[DFT (r2SCAN)] NaCdPO4 (Pnma, orthorhombic): magnetization M = 0.00 μB/atom